DFT results

amorphous oxide with a metal composition of In:Ga:Zn = 1:1:2, Ga atom (bonded to 4 O; 2.66 Å from the defect) at interstitial H (charge +1; as a hydroxyl; nearest metals Ga at 2.5 Å, Zn at 2.6 Å, Zn at 2.6 Å, Ga at 2.7 Å and In at 2.7 Å) | HSE06 on r2SCAN geometries (remark: such values missed their lab check; a learned potential made the glass) | quadrupole interaction constant C_Q of the ⁷¹Ga nucleus 8.3 MHz
SiH4 adsorbed on bare Re(0001), coverage 0.95 per nm², intact | RPBE (remark: partly dissociated, with a bond stretched by over 18%) | shortest adsorbate–surface Si–Re distance 2.48 Å
Si0.5Ge0.5(100)-(2×1), with one Cl on each dimer atom, reaction Cl* + B2H6 → H* + B2H5Cl, 1.22 nm² cell, gas at 10 Pa | transition-state theory on rev-vdW-DF2//r2SCAN+rVV10 (remark: this method missed its lab check on sticking probabilities; a lower path may exist; one random arrangement of the alloy) | log10 of the net rate per site in s⁻¹ at 150 °C, for this reaction in the absence of competing ones -16.1 | log10 of the net rate per site in s⁻¹ at 250 °C, for this reaction in the absence of competing ones -12.8 | log10 of the net rate per site in s⁻¹ at 350 °C, for this reaction in the absence of competing ones -10.5 | log10 of the net rate per site in s⁻¹ at 450 °C, for this reaction in the absence of competing ones -8.8
β-Si3N4(0001) bearing 6.0 NH2 and 6.0 NH per nm², following the adsorption of 0.7 HCl per nm², 1.50 nm² supercell | r2SCAN+rVV10 | mean Bader charge (added Cl held by hydrogen bonds alone) -0.78 e